DFT results

r2SCAN molecular dynamics gives the recoil ejection of Cu from the surface of initially bare Cu(111), then modified (added H: 4.6 per nm²) (kick along the outward normal to the Cu atom, which has 9 Cu-Cu and 2 Cu-H bonds to the surface and lies 0.91 Å below the highest atom, 0.66 nm² cell at 0 K, one trajectory after a recoil of 5.359 eV) an E⊥(Cu) at t = 132.06 fs of 0.45 eV and an E⊥(Cu) at t = 184.88 fs of 0.23 eV.